Calculated properties

With transition-state theory on rev-vdW-DF2//r2SCAN+rVV10 (no better than guessing on published processes), we obtain for the initial uptake of TiCl4 after the inhibitor acetic acid (100 Pa; a layer with a one-molecule gap in each cell wherever it stays) on bare TiN(100) versus amorphous Si3N4 with 4.3 NH2 and 4.3 NH per nm² (precursor at 10 Pa) (remark: this method missed its lab check on sticking probabilities; first steps on ideal surfaces, not a film's selectivity; one patch of a glass that a learned potential made; the limits are for a further step that takes 1 s or no time; the slab has a lower form; this approach missed its lab check on selectivity; uptake on TiN(100) is rough) a lower limit of log10 of the uptake rate on TiN(100) over that on Si3N4 (150 °C) of -7.2, a lower limit of log10 of the uptake rate on TiN(100) over that on Si3N4 (250 °C) of -4.3, a lower limit of log10 of the uptake rate on TiN(100) over that on Si3N4 (350 °C) of -5.7, a upper limit of log10 of the uptake rate on TiN(100) over that on Si3N4 (150 °C) of 5.0, a upper limit of log10 of the uptake rate on TiN(100) over that on Si3N4 (250 °C) of 4.9 and a upper limit of log10 of the uptake rate on TiN(100) over that on Si3N4 (350 °C) of 4.7.